We ran DFT-PBE on substitutional Pb on the Na site in rhombohedral ordered Na0.5Li0.5Ta0.5Nb0.5O3 [R3] (substitution level 1/4) (remark: doubtful: it includes the strain energy of another functional's geometry) and found that its substitution energy is 3.16 eV.
When neutral F in an interstitial position in hexagonal boron nitride [P-6m2] (cell size N_atoms = 36) is calculated with rev-vdW-DF2, the net spin moment of the cell is 0.903 μB and the largest spin moment on one atom is 0.067 μB.
We ran DFT-PBE on LiAgTaNbO6 [C2] and found that its formation energy is -2.27 eV per atom.
We ran DFT-PBEsol on Sc2OSSe [P63mc] and found that its lattice constant a is 3.545 Å and its lattice constant c is 15.95 Å.